DFT results

crystal  symmetry  system  functional  remark  result
Na2MgSi5O12  P2/c  Tb on Na's site, site 2f at 0.5 0.46 0.25  r²SCAN with HSE06 band edges  further charges may be stable; 4f levels left out  transition level ε(0/+2) measured from the VBM 5.72 eV; transition level ε(0/+2) measured down from the CBM 1.28 eV
beta-Ga2Se3  Cc  interstitial Ga  DFT-HSE06  further charges may be stable  transition level ε(+1/+3) measured from the VBM 1.06 eV; transition level ε(+1/+3) measured down from the CBM 1.05 eV; transition level ε(-1/+1) measured from the VBM 2.08 eV; transition level ε(-1/+1) measured down from the CBM 0.03 eV
Ag2CdSiTe4  I-42m  In on Cd's site  DD-RSH-CAM  -  transition level ε(0/+1) measured from the VBM 1.19 eV; transition level ε(0/+1) measured down from the CBM 0.13 eV; transition level ε(-1/0) measured from the VBM 1.26 eV; transition level ε(-1/0) measured down from the CBM 0.06 eV
cubic inverse perovskite Ca3GeO  -  interstitial H atom (H_i)  DD-RSH-CAM  -  transition level ε(0/+1) measured from the VBM 0.34 eV; transition level ε(0/+1) measured down from the CBM 0.00 eV